Computed values

According to G0W0 from r2SCAN, before the exciton, Ag2SiO3 in No. 19 has a computed Eg (G0W0, no excitonic correction) of 2.34 eV.
According to G0W0 from r2SCAN, before the exciton, Na2TeO3 in P21/c has a computed Eg (G0W0, no excitonic correction) of 5.56 eV.
According to G0W0 from r2SCAN, before the exciton, Ba2ZnO3 in C2/c has a computed Eg (G0W0, no excitonic correction) of 4.87 eV.
According to G0W0 from r2SCAN, before the exciton, Nd(OH)2F in No. 11 (remark: 4f levels left out) has a computed Eg (G0W0, no excitonic correction) of 7.70 eV.